Computed values

| crystal | symmetry | case | functional | theoretical E_gap [eV] |
|---|---|---|---|---|
| RhCo intermetallic | - | slab model of the (110) surface, ~9 Å slab cut parallel to {100} of the cubic parent structure, with Nb occupying the outermost Co sites | HSE | 0.00 |
| monoclinic TaPdNiTe3 (tantalum palladium nickel telluride) | P21/m | - | HSE06+D3(BJ) | 0.00 |
| rhombohedral SrMg2Pt intermetallic | R3m | - | HSE | 0.00 |
| tetragonal Ag7Cu3 intermetallic | P4/mmm | (110) slab, 8.1 Å thick | HISS | 0.00 |
| triclinic Zn4SeTe2S | P1 | - | HSE | 1.93 |
| monoclinic Cs6RbKAu4P4 | Cm | - | r2SCANh | 1.45 |
| orthorhombic Ti3B4 (titanium boride) | Immm | (010) slab, 6.5 Å thick | MS-B86bl | 0.00 |
| CrIr2 | Cmcm | (001) surface, 6.4 Å film | HSE12 | 0.00 |